NiAs-type NbS, -1.5% uniaxial strain along [1-100] / DFT (r2SCAN) / average strain perpendicular to the loading direction 0.485 %
WGaAlO6 (P-31c) / DFT-PBEsol (remark: doubtful) / effective mass of electrons 1.73 mₑ
LuTaN2O (P21/c) / DFT (r2SCAN) (remark: doubtful: it includes the strain energy of another functional's geometry) / ΔEf -2.20 eV per atom
InSe, freestanding sheet / PBE0@PBE / electron affinity χ 3.88 eV
AlCuTe2 (I-42d), +1.5% biaxial strain in the (001) plane / hybrid DFT (HSE06) / effective mass of electrons 0.14 mₑ
Al2In2PAs3 (Cmmm) / rMS-RPBEl / calculated band gap 0.00 eV
SnGd2LaO (P4/mmm) / DFT-PBEsol (remark: not the ground state) / ΔEf -1.59 eV per atom
Al2NiCo (P21/m) / PET-OMat-S (machine-learned potential) / cell volume per atom 12.4 Å³/atom
La2AgPb (Fm-3m) / PET-OMAD-S (machine-learned potential) (remark: without LO-TO splitting) / highest phonon wavenumber at q = 0 (without LO–TO splitting) 96 cm^-1
Li2HgBr4 (Ama2) / DFT-PBEsol / cell volume per atom 27.8 Å³/atom
SnCa3O5 (I4/mcm) / DD-PBE0 / calculated minimum direct energy gap 3.312 eV
GdAsO4 (I41/a) / DFT (r2SCAN) / calculated band gap 4.56 eV
AuS2Cl (C2221) / HSE06+D3 / cell parameter a 8.213 Å / lattice parameter b 10.93 Å / theoretical density 4.885 g/cm3 / mean nearest-neighbour distance 2.156 Å / shortest Au nearest-neighbour distance 2.335 Å / longest Au bond length in the first coordination shell 2.466 Å
AlCdSbTe (R3m) / DFT (LDA) / shear modulus (VRH average) 22.53 GPa / aggregate Young's modulus Y (VRH) 59.26 GPa / second-order elastic constant C11 85.69 GPa / second-order elastic constant C12 37.08 GPa / second-order elastic constant C13 34.27 GPa
Ni5Au (P4/mmm) / hybrid DFT (HSE06) (remark: doubtful: the run may have ended in a false, metastable or unconverged electronic or spin state) / second-order elastic constant C44 34.40 GPa / maximum atom-resolved spin moment 1.117 Bohr magnetons
AlNbC2 (P4/mmm) / MACE-MPA-0 (machine-learned potential) / softest optical mode frequency at q = 0 (negative if unstable) -167.5 cm^-1
ZrIn4Te4 (P-1), -1% uniaxial strain along [001] / hybrid DFT (HSE06) / calculated band gap 0.00 eV
AgScCaTe3 (Cmcm) / PBE0-1/3 / calculated band gap 2.04 eV
Mg7BeS6Se2 (P3m1) / DFT (r2SCAN) / effective mass of electrons 0.28 mₑ
Ti2In2O7 (C2/m), +2% biaxial strain in the (001) plane / vdW-DF / strain energy 6.049 meV per atom / average in-plane stress (tensile positive) 3.165 GPa
SnAu4GeSb2 (Imma), Imma order with 62% unlike pairs / mBEEF / average DOS within approximately ±0.4 eV of the Fermi level 0.415 states/eV per atom
MoNb3V2C4 (P3m1) / rMS-RPBEl / average DOS within approximately ±0.2 eV of the Fermi level 0.692 states/eV per atom / electron spin polarization in an energy window around EF -1.11 % / maximum atom-resolved spin moment 0.170 Bohr magnetons
Ag3K2RbC6 (C2/m) / EV93 / effective mass of electrons 0.67 mₑ
Cu4La4As3P (Imm2), at 6 GPa / DFT-PBEsol / cell volume per atom 19.3 Å³/atom
Rb2TeCl4Br2 (I4/mmm), on the lattice of Cs2TeCl4Br2 / optB88-vdW / calculated band gap 2.02 eV
Pd3P2O8 (P-1) / DFT-PBEsol (remark: doubtful) / effective mass of electrons 1.70 mₑ
Al2Ni (C2/m), +0.75% biaxial strain in the (100) plane / rSCAN / average DOS within approximately ±0.2 eV of the Fermi level 0.371 states/eV per atom
SrS3 (Aea2), +2.4% biaxial strain in the (001) plane / hybrid DFT (HSE06) (remark: doubtful: two programs disagree under PBEsol) / effective mass of electrons 0.81 mₑ
Mn3CrTa4 (P4/mmm) / rMS-RPBEl / calculated band gap 0.00 eV
Cs2ZnSi (Cmcm) / PBE0-1/3 / calculated minimum direct energy gap 1.954 eV
Bi2TaPO8 (P2/c) / SevenNet-l3i5+D3(BJ) (machine-learned potential) (remark: without LO-TO splitting) / highest phonon wavenumber at q = 0 (without LO–TO splitting) 964 cm^-1
Au3Pt4Mn2Fe3 (P2/m) / DFT (r2SCAN) (remark: doubtful: it includes the strain energy of another functional's geometry) / ΔEf -0.19 eV per atom